Calculated properties

DFT-PBEsol gives the neutral Al vacancy (next to 8 Al and 6 Mn) in tetragonal Mn3Al4 (space group I4/mmm) (35 atoms/cell) an average outward movement of the atoms coordinating the defect site of -0.045 Å and a maximum host-atom displacement Δr_max of 0.157 Å. DFT-r2SCAN gives a neutral Ga-on-B antisite in tetragonal LaRu2Ga2B (space group P4/mmm) (24 atoms/cell) an average outward movement of the atoms coordinating the defect site of 0.146 Å and a maximum host-atom displacement Δr_max of 0.429 Å. DFT-r2SCAN gives a neutral Ga-on-Al antisite (next to 1 N) in monoclinic Ga2AlNP2 (space group Cm) (36 atoms/cell) an average outward movement of the atoms coordinating the defect site of 0.015 Å and a maximum host-atom displacement Δr_max of 0.031 Å. DFT-r2SCAN gives a neutral Ta vacancy (next to 5 Si, 6 Ta and 4 Ti) in Ti5Ta5Si6 (space group Amm2) (32-atom cell) an average outward movement of the atoms coordinating the defect site of -0.013 Å and a maximum host-atom displacement Δr_max of 0.145 Å. DFT-r2SCAN predicts that a neutral Ta-on-W antisite in trigonal Ta2WCN2 (space group P3m1) (24 atoms/cell) has an average outward movement of the atoms coordinating the defect site of 0.025 Å and a maximum host-atom displacement Δr_max of 0.031 Å. DFT-HSE06 gives a neutral O vacancy (site 1 of 3) in CaPbHf2O6 (space group Imm2) (40-atom cell) an average outward movement of the atoms coordinating the defect site of 0.121 Å and a maximum host-atom displacement Δr_max of 0.363 Å. DFT-r2SCAN predicts that the neutral In vacancy (site 1 of 2) in tetragonal In3Al2As5 (space group I-4m2) (30 atoms/cell) has an average outward movement of the atoms coordinating the defect site of -0.254 Å and a maximum host-atom displacement Δr_max of 0.330 Å. DFT-r2SCAN gives a neutral Sn-on-Mg antisite in rhombohedral MgGa2SnO6 (space group R3) (40 atoms/cell) an average outward movement of the atoms coordinating the defect site of 0.148 Å and a maximum host-atom displacement Δr_max of 0.300 Å.